Calculated properties

crystal & space group & method & result \\
\hline
WV4Zr & No. 216 & r2SCAN & ε″ (interband, 0.5 eV) 63; ε″ (interband, 0.75 eV) 55; ε″ (interband, 1 eV) 43; ε″ (interband, 1.25 eV) 37; ε″ (interband, 1.5 eV) 39; ε″ (interband, 2 eV) 42 \\
Y3Ge2 & No. 127 & r2SCAN & ε″ (interband, 0.5 eV) 23; ε″ (interband, 0.75 eV) 26; ε″ (interband, 1 eV) 23; ε″ (interband, 1.25 eV) 17; ε″ (interband, 1.5 eV) 17; ε″ (interband, 2 eV) 16 \\
Al2GaPtBa2 & No. 99 & r2SCAN & ε″ (interband, 3 eV) 9.5; ε″ (interband, 5 eV) 4.9 \\
InRhNb & No. 71 & r2SCAN & ε″ (interband, 3 eV) 17; ε″ (interband, 5 eV) 11 \\
PdMgAs & No. 129 & r2SCAN & ε″ (interband, 0.5 eV) 28; ε″ (interband, 0.75 eV) 27; ε″ (interband, 1 eV) 20; ε″ (interband, 1.25 eV) 14; ε″ (interband, 1.5 eV) 7.7; ε″ (interband, 2 eV) 3.3 \\
Cu2Pt7Y3 & No. 166 & r2SCAN & ε″ (interband, 3 eV) 13; ε″ (interband, 5 eV) 5.8 \\
AgPt2Rh & No. 166 & r2SCAN & ε″ (interband, 0.5 eV) 140; ε″ (interband, 0.75 eV) 110; ε″ (interband, 1 eV) 58; ε″ (interband, 1.25 eV) 35; ε″ (interband, 1.5 eV) 25; ε″ (interband, 2 eV) 20 \\
Zn3Mo3N & No. 227 & r2SCAN & ε″ (interband, 3 eV) 21; ε″ (interband, 5 eV) 9.5 \\
MgSc3 & No. 71 & r2SCAN & ε″ (interband, 0.5 eV) 64; ε″ (interband, 0.75 eV) 37; ε″ (interband, 1 eV) 23; ε″ (interband, 1.25 eV) 18; ε″ (interband, 1.5 eV) 24; ε″ (interband, 2 eV) 17 \\
O3-type sodium titanium disulfide & - & r2SCAN & ε″ (interband, 0.5 eV) 19; ε″ (interband, 0.75 eV) 7.8; ε″ (interband, 1 eV) 4.1; ε″ (interband, 1.25 eV) 1.2; ε″ (interband, 1.5 eV) 0.38; ε″ (interband, 2 eV) 0.65 \\
NbCoGa & P63/mmc & r2SCAN & ε″ (interband, 3 eV) 15; ε″ (interband, 5 eV) 9.9 \\
Ni3MgSr2As4 & No. 115 & r2SCAN & ε″ (interband, 3 eV) 10; ε″ (interband, 5 eV) 7.7 \\
NiFe & No. 12 & r2SCAN & ε″ (interband, 3 eV) 15; ε″ (interband, 5 eV) 6.2 \\
Ni8Ge2Sb & No. 12 & r2SCAN & ε″ (interband, 3 eV) 9.5; ε″ (interband, 5 eV) 9.5 \\
Bi4Pd8Se & No. 25 & r2SCAN & ε″ (interband, 3 eV) 12; ε″ (interband, 5 eV) 6.9 \\
Ga3Zr & No. 221 & r2SCAN & ε″ (interband, 0.5 eV) 51; ε″ (interband, 0.75 eV) 35; ε″ (interband, 1 eV) 36; ε″ (interband, 1.25 eV) 32; ε″ (interband, 1.5 eV) 21; ε″ (interband, 2 eV) 16 \\
PtAuZn & P2/m & r2SCAN & ε″ (interband, 0.5 eV) 45; ε″ (interband, 0.75 eV) 34; ε″ (interband, 1 eV) 24; ε″ (interband, 1.25 eV) 19; ε″ (interband, 1.5 eV) 18; ε″ (interband, 2 eV) 16 \\
NiCr4V5 & No. 123 & r2SCAN & ε″ (interband, 3 eV) 31; ε″ (interband, 5 eV) 9.3 \\
Ba2YMg2Bi4 & C2/m & r2SCAN+rVV10 & ε″ (interband, 3 eV) 16; ε″ (interband, 5 eV) 7.4 \\
Pt2RhGe4 & No. 12 & r2SCAN & ε″ (interband, 3 eV) 15; ε″ (interband, 5 eV) 12 \\
Al3AuNi2 & No. 123 & r2SCAN & ε″ (interband, 3 eV) 9.6; ε″ (interband, 5 eV) 8.2 \\
Ta4SiSb2 & No. 140 & r2SCAN & ε″ (interband, 0.5 eV) 38; ε″ (interband, 0.75 eV) 26; ε″ (interband, 1 eV) 22; ε″ (interband, 1.25 eV) 20; ε″ (interband, 1.5 eV) 23; ε″ (interband, 2 eV) 24 \\
TiN & R3m & r2SCAN & ε″ (interband, 3 eV) 7.6; ε″ (interband, 5 eV) 7.5 \\
TaTiMg & No. 129 & r2SCAN & ε″ (interband, 0.5 eV) 37; ε″ (interband, 0.75 eV) 65; ε″ (interband, 1 eV) 56; ε″ (interband, 1.25 eV) 39; ε″ (interband, 1.5 eV) 35; ε″ (interband, 2 eV) 17 \\